Computed values

Task: estimate the transition-state theory on HSE06-D3(BJ)//r²SCAN+rVV10 with a ωB97M-V cluster correction result for the reaction SiH3CH3(g) + H* → SiH2CH3* + H2(g) (exchange with a surface group; the two bonds swap partners) at a surface Si atom on H-passivated Si(001)-2×1 (2.36 nm² cell) (remark: not checked against measurements).
Answer: log10 of the rate of crossing the barrier in s⁻¹ (from the gas at 1 Torr, per free site, 400 °C) -15.9, log10 of the rate of crossing the barrier in s⁻¹ (from the gas at 1 Torr, per free site, 600 °C) -11.6, log10 of the rate of crossing the barrier in s⁻¹ (from the gas at 1 Torr, per free site, 800 °C) -8.9, log10 of the rate of crossing the barrier in s⁻¹ (from the gas at 1 Torr, per free site, 1000 °C) -7.0, log10 of the rate constant of crossing the barrier in s⁻¹ (from the adsorbed state, 400 °C) -7.5 and log10 of the rate constant of crossing the barrier in s⁻¹ (from the adsorbed state, 600 °C) -2.9

Task: estimate the transition-state theory on r²SCAN+rVV10 result for the etch step (*O)3Si(OH) + HF(g) → (*O)3SiF + H2O(g) (HF replacing OH, with a neighbouring group of the surface as the proton's relay) on OH-terminated α-cristobalite SiO₂(101) (4.9 single silanols/nm²) (1.63 nm² cell) (remark: this method missed its lab check on barriers).
Answer: log10 of the rate of crossing the barrier in s⁻¹ (from the gas at 1 Torr, per free site, 250 °C) -9.0, log10 of the rate of crossing the barrier in s⁻¹ (from the gas at 1 Torr, per free site, 600 °C) -4.9, log10 of the rate constant of crossing the barrier in s⁻¹ (from the adsorbed state, 25 °C) -17.7, log10 of the rate constant of crossing the barrier in s⁻¹ (from the adsorbed state, 250 °C) -5.1 and log10 of the rate constant of crossing the barrier in s⁻¹ (from the adsorbed state, 600 °C) 1.6